Within DFT-r2SCAN, the (11-20) surface of CdIn4As4Se (space group R3m) (4.3 Å film) is found to have an E_surf of 0.44 J m-2. A (101)-oriented surface of RhCa2 (space group #140) (d_slab = 11.5 Å) was studied in optB86b-vdW (remark: doubtful: it includes the strain energy of another functional's geometry), where its E_surf equals 0.85 J m-2. Within LAK, the (010) surface of Ge2SeTe (space group Cm) (4.0 Å film) (remark: doubtful: it includes the strain energy of another functional's geometry) is found to have an E_surf of 0.15 J m-2. Within BLYP+D3, a (100)-oriented surface of silver copper sulfide (space group #62) (d_slab = 7.9 Å) (remark: doubtful: it includes the strain energy of another functional's geometry) is found to have an E_surf of 1.54 J m-2.